[DFT-HSE06] MgO (Fm-3m), substitutional Hg impurity at the Mg site, charge +2, spin 1, about Oh symmetry, nucleus: Mg with 6 O at 2.03 to 2.13 Å, 4.29 Å from the atom with the most spin, mean of 6 alike (remark: the isotropic part lacks core polarization): isotropic ²⁵Mg hyperfine coupling a = -0.06 MHz, axial ²⁵Mg hyperfine coupling b (A∥ = a + 2b) = -0.27 MHz